Computed values

Crystal & Space group & Case & Functional & Remark & Result \\
\hline
dangling bond on an N atom bonded to two Si, near the Si3N4–Si(001) interface & - & 0.1 Å deep in a-Si3N4, measured from interface 2 & DFT-HSE06 & one site in one model; one charge is only metastable; the glass itself may hold the carrier; this method missed its lab check; includes rebonding & configuration coordinate displacement ΔQ for the +1/0 transition 5.6 amu^½ Å \\
an O vacancy near the interface of HfO2/SiO2 on Si(001) & - & 1.3 Å into the amorphous SiO2 from interface 4, the lower (001) face of Si against SiO2, at a site bonded to 2 Si & DFT-HSE06 & one site in one model; one charge is only metastable; this method missed its lab check; includes rebonding & configuration coordinate displacement ΔQ for the +1/0 transition 8.9 amu^½ Å \\
sapphire (aluminum oxide) & - & rhodium on the aluminum site (Rh_Al), M_tot = 2 μ_B at q = -2, M_tot = 1 μ_B at q = -3 & HISS & one charge is never the lowest (negative U) & configuration coordinate displacement ΔQ for the -2/-3 transition 7.53 amu^½ Å; maximum displacement of any atom between the q = -2 and q = -3 geometries 0.92 Å \\
diamond-cubic germanium & - & substitutional copper atom (Cu_Ge), M_tot = 1 μ_B at q = -2, M_tot = 0 μ_B at q = -3 & DFT-r2SCAN & one charge would lose its carrier to a band & configuration coordinate displacement ΔQ for the -2/-3 transition 1.52 amu^½ Å; maximum displacement of any atom between the q = -2 and q = -3 geometries 0.05 Å \\
monoclinic HfO2 & P21/c & Mo on Hf's site, net spin 1 μB at charge +1 and 2 μB at charge 0 & DFT-r2SCAN & - & configuration coordinate displacement ΔQ for the +1/0 transition 1.80 amu^½ Å; maximum displacement of any atom between the q = +1 and q = 0 geometries 0.10 Å \\
O interstitial near the amorphous Al2O3/amorphous InGa3Zn2O8 interface & - & site in a-Al2O3 at 2.9 Å from interface no. 2, coordinated by 4 Al in the +2 state and by 3 Al in the -2 state & DFT-HSE06 & one site in one model; a metastable level; the defect moves or rebonds away from this site; this method missed its lab check; includes rebonding & configuration coordinate displacement ΔQ for the +2/+1 transition 5.6 amu^½ Å \\
beta-Ga2O3 & C2/m & As on O's site, on the O site with 4 Ga neighbours at a mean 2.01 Å, net spin 0 μB at charge +3 and 1 μB at charge +2, in a metastable form at charge +2 & DFT-HSE06 & it has rearranged away from the named sites; one charge is never the lowest (negative U) & configuration coordinate displacement ΔQ for the +3/+2 transition 3.72 amu^½ Å; maximum displacement of any atom between the q = +3 and q = +2 geometries 0.33 Å \\
zinc-blende Si0.5Ge0.5 & - & vacant silicon site (Va_Si), ordered-alloy cell, N↑ − N↓ equivalent to 2 μB with defect charge -2 and 1 μB with defect charge -3 & DFT-r2SCAN & the spin is unsure; one charge would lose its carrier to a band & configuration coordinate displacement ΔQ for the -2/-3 transition 2.08 amu^½ Å; maximum displacement of any atom between the q = -2 and q = -3 geometries 0.11 Å \\
monoclinic zirconium dioxide & P21/c & tellurium on the oxygen site (Te_O), 3-fold Zr-coordinated O site, mean distance 2.09 Å, total magnetic moment 1 μB for q = +1 and 0 μB for q = 0 & DFT-r2SCAN & it has rearranged away from the named sites; one charge is never the lowest (negative U) & configuration coordinate displacement ΔQ for the +1/0 transition 3.22 amu^½ Å; maximum displacement of any atom between the q = +1 and q = 0 geometries 0.19 Å \\
beta-silicon nitride & - & hydrogen–boron complex (H_i–B_Si), spin-polarized, total moment 0 μB at charge state 0 and 1 μB at charge state -1, not the lowest-energy structure but a metastable one at charge state 0 & DFT-HSE06 & one charge is never the lowest (negative U) & configuration coordinate displacement ΔQ for the 0/-1 transition 1.87 amu^½ Å; maximum displacement of any atom between the q = 0 and q = -1 geometries 1.14 Å \\
diamond cubic silicon & - & technetium interstitial defect (Tc_i), M_tot = 0 μ_B at q = +1, M_tot = 1 μ_B at q = 0 & DFT-r2SCAN & - & configuration coordinate displacement ΔQ for the +1/0 transition 0.39 amu^½ Å; maximum displacement of any atom between the q = +1 and q = 0 geometries 0.01 Å \\
oxygen vacancy near the a-HfO2/a-In3GaZn2O8 interface & - & z = 3.4 Å into a-HfO2 (z = 0 at interface 1), bonding neighbors: 3 Hf & DFT-HSE06 & one site in one model; one charge is only metastable; the defect moves or rebonds away from this site; not converged with the cell's size; a lower structure may be missing; this method missed its lab check; includes rebonding & configuration coordinate displacement ΔQ for the +2/0 transition 23.9 amu^½ Å \\